Computed values

1. KLaSn2O6 (#225): PBE0@PBE computed band gap Eg 4.02 eV
2. RhPt (R-3m), on the lattice of CoPt: PBEsol computed band gap Eg 0.00 eV
3. Nb2VN3 (#187), +3.6% biaxial strain in the (0001) plane, other dimensions held: rSCAN computed band gap Eg 0.00 eV
4. rhombohedral RbGeI3 (#160): PBEsol computed band gap Eg 0.27 eV
5. cubic ZnS, +0.5% biaxial strain in the (001) plane: PBE computed band gap Eg 2.09 eV; vs experiment: unstrained ZnS (β, F-43m): band gap = 3.6 eV (0 K)
6. MgO (#136), on the lattice of ZnO: r²SCAN computed band gap Eg 4.17 eV; vs experiment: unstrained MgO (Fm-3m): band gap = 7.7 eV (approximate)
7. ordered Cd0.8Hg0.2S (#119): r²SCAN computed band gap Eg 0.89 eV
8. GeBi4Te7 (#164), -2.25% uniaxial strain along [1-100]: PBEsol computed band gap Eg 0.38 eV; vs experiment: unstrained GeBi4Te7 (P-3m1): band gap = 0.21 eV (electrical resistivity)
9. B2 ZnAg: RPBE computed band gap Eg 0.00 eV; vs experiment: ZnAg (phase not stated): band gap = 0 eV (metallic, no gap)
10. ordered Hf0.75Zr0.25O2 (#38): HSE06@PBE computed band gap Eg 6.38 eV
11. NaTaO3 (#161): HSE06@PBE computed band gap Eg 4.57 eV; vs experiment: NaTaO3 (orthorhombic, Pnma): band gap = 4.1 eV (direct)
12. ordered Ga0.5Al0.5N (#26): LDA computed band gap Eg 3.05 eV